DFT results

Calculations on trigonal Ge2SbAuTe5(11-20) [P3m1] (slab thickness = 4.3 Å) with DFT-PBE yield a mean NN distance of 2.723 Å, a film thickness measured between the outermost atomic centers of 2.291 Å and a separation of the closest pair of atoms of 2.670 Å.